Computed values

rev-vdW-DF2 run on decomposition of surface-bound CH3NH to surface-bound CH2NH and hydrogen adatom on Mo(110) (remark: this method missed its lab check) finished: activation energy from the adsorbed reactant = 0.64 eV
RPBE//rev-vdW-DF2 run on reaction SiBr2CH3* → CH3* + SiBr2* on Si/Ti-terminated C54-TiSi2(131) (axes a < b < c) (remark: only an estimate, as no saddle converged; a reactant or product has no intact minimum) finished: activation energy from the adsorbed reactant = 1.41 eV
rev-vdW-DF2 run on CCHCH2CCCHCHC(ads) → CCHCH2CC(ads) + CHCHC(ads) on Ru(0001) (remark: this method missed its lab check) finished: activation energy from the adsorbed reactant = 1.14 eV
optB88-vdW//rev-vdW-DF2 run on the reaction Ta((CH3)3CN)(N(CH3)2)2N* → Ta((CH3)3CN)(N(CH3)2)N* + N(CH3)2* on N-terminated ε-TaN(10-11) (remark: the same calculation in rev-vdW-DF2 missed its lab check) finished: activation energy from the adsorbed reactant = 0.39 eV
rev-vdW-DF2 run on dissociation AlH* → Al* + H* on Al/Sc-terminated Al3Sc(111) (remark: this method missed its lab check) finished: activation energy from the adsorbed reactant = 0.33 eV
rev-vdW-DF2 run on reaction Rh(acac)(CO)2* → Rh(CO)2* + acac* on Rh(111) precovered with 10.2 Si per nm², 1.57 nm² cell, acac: acetylacetonate (remark: this method missed its lab check on clean surfaces' barriers) finished: activation energy from the adsorbed reactant = 0.27 eV, transition-state energy referenced to the vapour-phase reactant = -2.72 eV
optB88-vdW//rev-vdW-DF2 run on reaction Cu(dmap)2* → Cu(CH3N(CH3)CH2C(CH3)O)(dmap)* + H* on Al-terminated θ-CuAl2(001) precovered with 5.5 CH3 per nm², 1.83 nm² cell, dmap: 1-dimethylamino-2-propoxide (remark: the same calculation in rev-vdW-DF2 missed its lab check on clean surfaces' barriers; the surface itself rearranges; the layer rearranges into a higher form than its reference, and a lower one may exist) finished: activation energy from the adsorbed reactant = 1.92 eV, transition-state energy referenced to the vapour-phase reactant = -2.04 eV
r2SCAN+rVV10//rev-vdW-DF2 run on the reaction CpH* → (Cp)* + H* on Si-terminated TiSi(210) (axes b < c < a) (remark: the same calculation in rev-vdW-DF2 missed its lab check; the saddle is mainly another motion than the bond's breaking) finished: activation energy from the adsorbed reactant = 0.37 eV, transition-state energy referenced to the vapour-phase reactant = -0.63 eV
r2SCAN+rVV10//rev-vdW-DF2 run on reaction Ti(N(CH3)2)Cp(NH)* → Ti(HN(CH3)2)CpN* on N/Ti-terminated TiN(100) (remark: the same calculation in rev-vdW-DF2 missed its lab check; further bonds break past the saddle) finished: activation energy from the adsorbed reactant = 2.44 eV
RPBE//rev-vdW-DF2 run on formation of CH3* and SiI* from SiICH3* on (10-11)-oriented hexagonal MoSi2 with a terminating Si layer finished: activation energy from the adsorbed reactant = 1.18 eV
optB88-vdW//rev-vdW-DF2 run on reaction Ru(CH3C(O)CC(CH3)O)(acac)(CO)2* → Ru(acac)(CO)2* + CH3C(O)CC(CH3)O* on Ru/Si-terminated CsCl-type RuSi(110), acac: acetylacetonate (remark: the same calculation in rev-vdW-DF2 missed its lab check) finished: activation energy from the adsorbed reactant = 0.08 eV
rev-vdW-DF2 run on CCNC(a) → C2(a) + CN(a), CoAl(110), Al/Co termination (remark: this method missed its lab check) finished: activation energy from the adsorbed reactant = 0.80 eV
rev-vdW-DF2 run on Al(Me-amd)Cl2(a) → AlCl2(a) + Me-amd(a) over IrAl(110) with Al/Ir termination, Me-amd: N,N'-dimethylacetamidinate (remark: this method missed its lab check) finished: activation energy from the adsorbed reactant = 0.16 eV, transition-state energy referenced to the vapour-phase reactant = -1.96 eV
r2SCAN+rVV10//rev-vdW-DF2 run on the reaction CH3C(C)CH* → CH3C(C)C* + H* on Ir(111) (remark: the same calculation in rev-vdW-DF2 missed its lab check) finished: activation energy from the adsorbed reactant = 0.83 eV
r2SCAN+rVV10//rev-vdW-DF2 run on reaction Ru(acac)2(CO)* → Ru(acac)2* + CO* on Al-terminated RuAl(100), acac: acetylacetonate (remark: the same calculation in rev-vdW-DF2 missed its lab check; the saddle has no imaginary mode on a rigid slab) finished: activation energy from the adsorbed reactant = 1.60 eV
r2SCAN+rVV10//rev-vdW-DF2 run on H loss from adsorbed Mo(NH2)Cl4 to give Mo(NH)Cl4* and H* on β-Mo2N(001) with Mo/N termination (remark: the same calculation in rev-vdW-DF2 missed its lab check; may include the slab's own magnetism) finished: activation energy from the adsorbed reactant = 1.63 eV
r2SCAN+rVV10//rev-vdW-DF2 run on SiH2I* → SiHI* + H* on Co/Si-terminated CoSi(100) (remark: the same calculation in rev-vdW-DF2 missed its lab check; the slab's lower magnetic state isn't used; the top lies below the separated reactants or products) finished: activation energy from the adsorbed reactant = 0.28 eV
RPBE//rev-vdW-DF2 run on Al(N(CH3)2)2(Me-amd)(ad) → Al(N(CH3)2)(Me-amd)(ad) + N(CH3)2(ad) (NiAl(110) slab, Al/Ni termination), Me-amd: N,N'-dimethylacetamidinate finished: activation energy from the adsorbed reactant = 0.08 eV, transition-state energy referenced to the vapour-phase reactant = 0.11 eV
r2SCAN+rVV10//rev-vdW-DF2 run on elementary step CH4* → CH3* + H* on the Al-terminated (110) surface of γ-TiAl (remark: the same calculation in rev-vdW-DF2 missed its lab check; the slab's lower magnetic state isn't used) finished: activation energy from the adsorbed reactant = 1.52 eV, transition-state energy referenced to the vapour-phase reactant = 1.41 eV
RPBE//rev-vdW-DF2 run on the reaction SiHF* → SiH* + F* on Si-terminated TaSi2(10-12) (remark: the surface itself rearranges) finished: activation energy from the adsorbed reactant = 0.67 eV
rev-vdW-DF2 run on CHNC dissociation into CH and CN on the Si-terminated (011) surface of IrSi (lattice axes b < a < c) (remark: this method missed its lab check) finished: activation energy from the adsorbed reactant = 1.02 eV
r2SCAN+rVV10//rev-vdW-DF2 run on the reaction Rh(acac)(CO)2* → Rh(acac)(CO)* + CO* on Si-terminated MnP-type RhSi(011) (axes b < a < c), acac: acetylacetonate (remark: the same calculation in rev-vdW-DF2 missed its lab check; a lower path, on which other bonds change too, may exist) finished: activation energy from the adsorbed reactant = 1.01 eV, transition-state energy referenced to the vapour-phase reactant = -2.28 eV
r2SCAN+rVV10//rev-vdW-DF2 run on C2H6* → 2 CH3* on Hf/N-terminated HfN(100) (remark: the same calculation in rev-vdW-DF2 missed its lab check; the program warned about an electronic state) finished: activation energy from the adsorbed reactant = 2.24 eV, transition-state energy referenced to the vapour-phase reactant = 1.84 eV
optB88-vdW//rev-vdW-DF2 run on decomposition of surface-bound CH2CH to surface-bound C2H2 and hydrogen adatom on W(110) (remark: the same calculation in rev-vdW-DF2 missed its lab check) finished: activation energy from the adsorbed reactant = 0.13 eV